Compound	System	Functional	Remark	E_int at R = 0.5 Å [eV]	E_int at R = 0.6 Å [eV]	E_int at R = 0.7 Å [eV]	E_int at R = 0.8 Å [eV]	E_int at R = 0.9 Å [eV]	E_int at R = 1 Å [eV]
free pair of neutral argon and manganese atoms	lowest electronic state found, relative to the separate atoms	scalar-relativistic r2SCAN	not checked against measurements	891.8	521.3	299.1	174.1	109.1	73.03